r²SCAN run on an O dangling bond (backed by one Si) with F in place of the O near the interface of SiO2 on the polar faces of 4H-SiC, 3.3 Å into the amorphous SiO2 from interface 1, the Si face, (0001), of 4H-SiC against SiO2 (remark: one site in one model; not checked against measurements) finished: passivation reaction energy (negative if exothermic) exchanging atoms with F2 molecules and O2 molecules (Fermi level at mid-gap of 4H-SiC) = -3.16 eV